Computed values

[r2SCAN on r2SCAN+rVV10 geometries] bare amorphous Al2O3 substrate, surface Al atom (bonded to 4 O; 2.4 Å below the adsorbate-free surface's top heavy atom) beside intact adsorbed BCl3, adsorption density 0.90 nm⁻² (remark: one small patch, and a learned potential made the glass; at best metastable, as a reacted form is lower; a bond of the surface opens): ground-state QTAIM charge of Al = 2.48 e, final-state partial charge on Al from Bader analysis, including the charge of the core hole = 2.94 e